Crystal	Symmetry	System	Functional	Result
AgIn<sub>2</sub>	C2/m	-	PBEsol	unit-cell parameter a 10.21 Å; unit cell dimension b 4.241 Å; lattice parameter c 3.144 Å; mass per unit volume 8.645 g/cc; average nearest-neighbor distance ⟨d<sub>NN</sub>⟩ 3.049 Å; β (conventional cell) 107.6 deg
NbWMoC<sub>3</sub>	P3m1	-	PBEsol	DOS within ~0.4 eV of E<sub>F</sub> 0.366 states/eV per atom
NaKTaNbO<sub>6</sub>	R3	-	PBEsol	volume 14.0 A^3/atom
CSi<sub>11</sub>	P3m1	-	PBEsol	volume 18.4 A^3/atom
ordered Ge<sub>0.625</sub>Sn<sub>0.375</sub>	P3m1	[0001] axis strained uniaxially by -3.6%	PET-OMat-S (machine-learned potential)	volume 27.9 A^3/atom
ordered ZnS<sub>0.5</sub>Se<sub>0.5</sub>	P3m1	+0.8% biaxial strain parallel to (0001)	PBE	computed E<sub>gap</sub> 1.49 eV
cubic perovskite SrVO<sub>3</sub>	-	FM state	RPBE	computed E<sub>gap</sub> 0.00 eV
SnGe2Se3	P-3m1	+3% biaxial strain in the (0001) plane, other dimensions held	PBEsol	total energy per atom referenced to zero strain 17.16 meV/atom; average of the two in-plane principal stresses (tension taken as positive) 3.737 GPa